Calculated properties

TiSnSe4 in P-3m1, neutral Sn vacancy, 24-atom cell, from the pure elements by rSCAN (remark: doubtful: it includes the strain energy of another functional's geometry) => defect formation energy 4.25 eV
BiSbTe$_3$ in C2/m, ultrathin sheet, 2-layer stack by PBEsol+D3 => electron affinity 4.22 eV
Si3C, (11-20) film, about 8 Å thick by PBE => work function 4.65 eV
Mo3ReS8, 2D slab by PBE+SOC => work function 4.43 eV
intermetallic ZrGa$_3$ in I4/mmm by PBEsol+SOC => density of states within about 0.4 eV of the Fermi level 0.296 states/eV per atom
rutile hafnium dioxide in P4$_2$/mnm, (001) facet, t$_{film}$ = 4.8 Å by HSE06@PBE => electron affinity 1.85 eV; vs observed: HfO2 (phase not stated): electron affinity = 2.7 eV
Si$_3$H, point defect $\mathrm{V_{Si}}^{0}$ (site 2 of 3) in a sheet, 32-site supercell, μ_H at the H-rich limit by SevenNet-0 (machine-learned potential) => defect formation energy 2.19 eV
MoOs in P-6m2, (11-20) surface, 9.6 Å film by PBE => work function 3.91 eV
zirconium titanium platinum silicide (Zr$_2$TiPtSi$_4$) in Pm by WC => density of states within about 0.4 eV of the Fermi level 0.549 states/eV per atom
rock-salt thallous iodide, (001) facet, t$_{film}$ = 10.7 Å by PBE => electron affinity 2.94 eV; vs observed: TlI (Cmcm): electron affinity = 3 eV (p-type)
L12 Pt$_3$Zn, (111) facet, t$_{film}$ = 8.9 Å by PBEsol => work function 5.33 eV
TaMoSe$_2$Te$_2$ in P3m1, point defect $\mathrm{Bi_{Te}}$ (next to 3 Mo), biaxial ε$_∥$ = +1.2% on (0001), 12.5% Bi by PBE (remark: doubtful) => density of states within about 0.4 eV of the Fermi level 0.562 states/eV per atom
tungsten titanium carbide (WTi$_5$C$_6$) in P$\bar{1}$, point defect $\mathrm{B_{C}}$ (next to 4 Ti and 2 W), 1 out of 18 by r2SCAN (remark: doubtful: it includes the strain energy of another functional's geometry) => substitution energy 0.51 eV
Al$_8$AsP$_3$Sb$_4$ in R3m by PBEsol => density 3.619 g/cm³, mean distance to the nearest neighbour 2.461 Å, lattice constant a 8.252 Å, lattice constant c 20.32 Å, mean distance from As to its 4 nearest neighbours 2.502 Å, mean distance from P to its 4 nearest neighbours 2.444 Å
NaSc2AgO4 (010) surface in C2/m, 6.4 Å film by LDA => electron affinity 2.41 eV
Ga$_6$P$_3$Sb$_2$As in P1, point defect $\mathrm{As_{Sb}}^{0}$, 48-atom supercell by PBE+D3(BJ) => calculated widest gap near the Fermi level 0.385 eV, calculated gap between filled and empty levels 0.385 eV